DFT results

| Compound | Symmetry | Case | Method | Remark | Result |
|---|---|---|---|---|---|
| beta-GeSe2 | #14 | arsenic incorporated on the germanium sublattice (AsGe), 4e site (0.16, 0.5, 0.3) | hybrid DFT (HSE06) | - | zero-phonon line for electron capture in charge state +1 1.33 eV; lattice relaxation energy for electron capture by the +1 charge state 0.61 eV; average phonon energy ⟨ħω⟩ for electron trapping at a defect of charge +1 23 meV; lower bound on the Huang–Rhys factor S for electron capture in charge state +1 26.2; classical energy barrier to non-radiative electron capture by the defect in charge state +1 0.21 eV; vertical emission energy for radiative electron capture by the +1 state 0.72 eV |
| SnGe4O9 | C2 | (100) surface, ending in O over Ge (out of GeO), O (out of GeO) and O | DFT (r2SCAN) | - | surface energy σ 0.8 J m-2 |
| Ca6GaN5 (calcium gallium nitride) | #193 | magnesium incorporated on the gallium sublattice (MgGa), Δμ at the growth limit of lowest defect ΔH_f | r2SCAN with HSE06 band edges | further charges may be stable | ΔH_f (E_F = E_VBM + E_g/2) 1.62 eV |
| ordered In0.5Al0.5N | #122 | oxygen incorporated on the nitrogen sublattice (ON), in equilibrium with the competing phases the host would decompose into | r2SCAN with HSE06 band edges | - | defect formation energy ΔH_D,q (q = +1, E_F = E_V) -1.60 eV; defect formation energy ΔH_D,q (q = 0, E_F = E_V) 0.91 eV |
| Zn3GaAlSe6 (zinc gallium aluminum selenide) | #146 | magnesium incorporated on the gallium sublattice (MgGa), Δμ at the growth limit of lowest defect ΔH_f | r2SCAN with HSE06 band edges | further charges may be stable | ΔH_f (E_F = E_VBM + E_g/2) 0.02 eV |
| As4BeSi2Zn | #82 | beryllium on the zinc site (BeZn), Δμ at the growth limit of lowest defect ΔH_f | r2SCAN with HSE06 band edges | - | defect formation energy ΔH_D,q (q = 0, E_F = E_V) -0.01 eV |
| CsGaSe3 | P21/c | Cl on Se's site, site 4e at 0.5 0.67 0.69, in the growth that favours it most | r2SCAN+rVV10 with HSE06 band edges | further charges may be stable | defect formation energy ΔH_D,q (q = +1, E_F = E_V) 0.16 eV; defect formation energy ΔH_D,q (q = 0, E_F = E_V) 1.38 eV; defect formation energy ΔH_D,q (q = -1, E_F = E_V) 2.42 eV |
| LaCrS3 (lanthanum chromium sulfide) | #62 | (101) facet, S-terminated, with La beneath | DFT (r2SCAN) | - | m_loc of the uppermost Cr sites 2.74 μ_B |
| TmNi2P2 | I4/mmm | neutral Ni vacancy, Ni-rich | DFT (r2SCAN) | - | formation energy before geometry optimization 0.77 eV; net magnetic moment change without the 4f contribution 0.0 μ_B |
| Na2PdF6 (sodium palladium fluoride) | #150 | - | DFT (r2SCAN) | - | theoretical bandgap energy 2.8 eV |
| chalcopyrite As2SiZn | #122 | neutral zinc vacancy (VZn), Zn-rich conditions | DFT (r2SCAN) | - | formation energy before geometry optimization 2.95 eV; change in total magnetization 0.0 μ_B |
| GaAlO3 (gallium aluminum oxide) | #33 | oxygen vacancy (VO), 4a site at x = 0.15, y = 0.83, z = 0.82, growth conditions giving the lowest defect formation energy | r2SCAN with HSE06 band edges | further charges may be stable | ΔH_f (E_F = E_VBM + E_g/2) 0.90 eV |
| Rb3Ac2BiS6 (rubidium actinium bismuth sulfide) | #12 | bismuth vacancy (VBi), Δμ at the growth limit of lowest defect ΔH_f | r2SCAN+rVV10 with HSE06 band edges | - | defect formation energy ΔH_D,q (q = +3, E_F = E_V) 1.34 eV; defect formation energy ΔH_D,q (q = +2, E_F = E_V) 2.04 eV; defect formation energy ΔH_D,q (q = +1, E_F = E_V) 2.45 eV; defect formation energy ΔH_D,q (q = 0, E_F = E_V) 3.89 eV; defect formation energy ΔH_D,q (q = -1, E_F = E_V) 4.83 eV; defect formation energy ΔH_D,q (q = -2, E_F = E_V) 5.71 eV |
| HoTaO4 (holmium tantalum oxide) | #15 | cobalt incorporated on the tantalum sublattice (CoTa) | r2SCAN with HSE06 band edges | - | number of singly occupied orbitals in the +3 charge state 5; number of singly occupied orbitals in the +1 charge state 3; number of singly occupied orbitals in the -1 charge state 5; number of singly occupied orbitals in the -2 charge state 4; number of singly occupied orbitals in the -3 charge state 3 |
| AgZn3InS5 (silver zinc indium sulfide) | #1 | indium on the zinc site (InZn), Wyck. 1a, frac. coords. 0.0 0.19 0.59 | r2SCAN with HSE06 band edges | - | (0/1+) defect level above the top of the valence band 2.37 eV; (0/1+) defect level below the bottom of the conduction band 0.03 eV |
| BaMn3O6 (barium manganese oxide) | #12 | - | r2SCAN+U | - | NN Mn–O separation 1.89 Å; NN Ba–O separation 2.74 Å |
| BiZnF6 (bismuth zinc fluoride) | #163 | - | DFT (r2SCAN) | - | V/N 14 Å³ per atom |
| alpha-Al2O3 | - | lanthanum incorporated on the aluminum sublattice next to silicon incorporated on the aluminum sublattice (LaAl–SiAl) | PBE0 | some electrons of La_Al–Si_Al(-3) may be the host's own | (3-/1-) defect level above the top of the valence band 7.88 eV |
| BiInS3 | P21/m | interstitial H, in the growth that favours it most | r2SCAN+rVV10 with HSE06 band edges | - | ΔH_f (E_F = E_VBM + E_g/2) 0.85 eV |
| alpha-I2Zr | - | iodine vacancy (VI), Wyckoff 2e, fractional coordinates (0.1, 0.25, 0.11), defect formation energy minimized over allowed chemical potentials | r2SCAN+rVV10 with HSE06 band edges | - | ΔH_f (E_F = E_VBM + E_g/2) 1.56 eV |
| GaMg2N4Sb | #31 | carbon incorporated on the nitrogen sublattice (CN), 4b site (0.25, 0.18, 0.61) | r2SCAN with HSE06 band edges | - | spectral width of the emission at T = 300 K (h⁺ capture, initial q = -1) 0.44 eV |
| bcc Cr | - | Ca in dilute solid solution | DFT (r2SCAN) | it replaces Cr | enthalpy of dissolution of the solute from its elemental form 3.43 eV; solution energy E_sol at solute saturation 3.43 eV; change in volume on solute incorporation 22.6 Å³ per solute atom |
| anatase O2Ti | - | fluorine incorporated on the oxygen sublattice next to fluorine incorporated on the oxygen sublattice (FO–FO) | DFT (r2SCAN) | - | binding energy of the complex (positive means attraction) for (F_O–F_O)^{2+} from F_O^{1+} + F_O^{1+} -0.06 eV |
| Sr2YGaTe5 (strontium yttrium gallium telluride) | #36 | strontium–yttrium anti-site defect pair, charge: 0 | r2SCAN+rVV10 | - | formation energy of a close antisite pair 0.81 eV |
| Cs2Ac2ZrSe6 | C2/m | Zr vacancy, in the growth that favours it most | r2SCAN+rVV10 with HSE06 band edges | further charges may be stable | defect formation energy ΔH_D,q (q = +4, E_F = E_V) 2.41 eV; defect formation energy ΔH_D,q (q = +3, E_F = E_V) 2.46 eV; defect formation energy ΔH_D,q (q = +2, E_F = E_V) 1.93 eV; defect formation energy ΔH_D,q (q = +1, E_F = E_V) 2.83 eV; defect formation energy ΔH_D,q (q = 0, E_F = E_V) 3.71 eV; defect formation energy ΔH_D,q (q = -1, E_F = E_V) 5.42 eV |
| (010)-oriented ordered Mg0.25Zn0.75O surface | #8 | MgZn3O4-terminated, with MgZn3O4 beneath | DFT (r2SCAN) | - | surface energy σ 1.3 J m-2 |
| (11-20)-oriented hexagonal NiO3Sr surface | #194 | O-terminated, with SrNiO beneath | r2SCAN+U | - | theoretical E_g,surf 1.19 eV |
| (001)-oriented ordered Ta0.2Nb0.8C surface | #71 | terminated by a half-occupied layer of TaC, with NbC beneath | DFT (r2SCAN) | - | surface relaxation Δz of the outer Ta atoms (relative to the slab center, outward positive) -0.27 Å; surface relaxation Δz of the outer C atoms (relative to the slab center, outward positive) -0.04 Å |
| Sn2O3 (tin oxide) | #148 | nitrogen incorporated on the oxygen sublattice (NO) | hybrid DFT (HSE06) | further charges may be stable | (1-/1+) defect level above the top of the valence band 0.64 eV; (1-/1+) defect level below the bottom of the conduction band 2.57 eV |
| HgCd3Te4 | P-4m2 | Te on Cd's site, site 2f at 0.5 0.5 0.25 | r2SCAN+rVV10 with HSE06 band edges | further charges may be stable | (1+/2+) defect level above the top of the valence band 0.20 eV; (1+/2+) defect level below the bottom of the conduction band 0.92 eV; (0/1+) defect level above the top of the valence band 0.33 eV; (0/1+) defect level below the bottom of the conduction band 0.79 eV; (2-/0) defect level above the top of the valence band 0.97 eV; (2-/0) defect level below the bottom of the conduction band 0.15 eV |
| CsNiBr3 (cesium nickel bromide) | #194 | (10-11) facet, terminated by 0.5 Br (out of 2 Br), with a half-occupied layer of Ni, 1.5 Br (out of 2 Br) and CsBr beneath, from the bulk band edges | hybrid DFT (HSE06) | - | electron affinity (EA) 3.8 eV |
| Ir2Al9 | P21/c | (111) surface, ending in Al over Al and 2 Al | DFT (r2SCAN) | - | surface energy σ 1.3 J m-2 |